DFT results

We ran rev-vdW-DF2 on the decomposition of surface-bound MoF₄ to surface-bound MoF₃ and fluorine adatom on Mo(110) and found that its Mo-F distance in the transition state (breaking bond) is 2.97 Å, its magnitude of the transition state's imaginary frequency (rigid slab) is 81 cm-1, its net Bader charge on the adsorbate in the transition state is -1.72 e and its zero-point correction to the forward barrier is -0.02 eV.